Ru (P63/mmc), suspended (0001)-oriented film, 1.71 nm in thickness,, thickness: 8 atomic layers, top-side adsorbate: ordered H at 7.9 atoms/nm², temperature: 300 K, transport direction: [1-100]
functional: r2SCAN
remark: not checked against measurements
ballistic conductance per width (Fermi level shifted by -0.2 eV): 30.5 G₀/nm
ballistic conductance per width (Fermi level shifted by -0.1 eV): 31.0 G₀/nm
ballistic conductance per width (Fermi level shifted by +0.1 eV): 31.1 G₀/nm
ballistic conductance per width (Fermi level shifted by +0.2 eV): 32.8 G₀/nm